bct elemental silicon (space group I4/mmm) by LDA → elastic constant C44 50.41 GPa, Poisson's ratio (Hill average) 0.280, Vickers hardness (empirical estimate) 6.885 GPa, longitudinal speed of sound in a polycrystal 8.170 km/s, transverse speed of sound in a polycrystal 4.516 km/s, elastic Debye temperature 544.2 K; vs lab value: Si (Fd-3m): longitudinal speed of sound 8.95 km/s (298 K, isotropic average from elastic moduli), transverse speed of sound 5.84 km/s (approximate, anisotropic); Si (cubic, Fd-3m): Poisson's ratio 0.28, Knoop hardness 1150 kgf/mm², or 11.28 GPa (298 K); Si (diamond, Fd-3m): Debye temperature 658 K (below 4 K)
tungsten(IV) telluride, ultrathin sheet, +1.5% biaxial strain in its plane by PBE → mean distance to the nearest neighbour 2.753 Å, height between the outermost atoms 3.594 Å, shortest distance from W to its first shell of neighbours 2.753 Å, longest distance from W to its first shell of neighbours 2.753 Å
ordered Sn₀.₅Ge₀.₁Si₀.₄ (space group Imm2) by PET-MAD-S 1.6 (machine-learned potential) → formation energy 0.13 eV per atom
Ru₂CoIrSi₈ (space group R3m), at 3 GPa by PBEsol → lattice constant a 3.771 Å, lattice constant c 41.14 Å, density 6.666 g/cm³, mean distance to the nearest neighbour 2.362 Å, shortest distance from Co to its first shell of neighbours 2.234 Å, longest distance from Co to its first shell of neighbours 2.325 Å
Cu₃AgBr₄ (space group P-43m), +2% biaxial strain in the (001) plane, other dimensions held by LDA → calculated smallest direct gap 0.186 eV
Pb₃Sb (space group Pm) by LDA → mean Fermi velocity 8.557 10⁵ m/s
Au₄SnIn (space group R3), at 8 GPa by PET-MAD-S 1.6 (machine-learned potential) → volume 18.7 Å³ per atom
La₂FeVS₆ (space group Fm-3m) by MACE-MPA-0 (machine-learned potential) → formation energy -1.14 eV per atom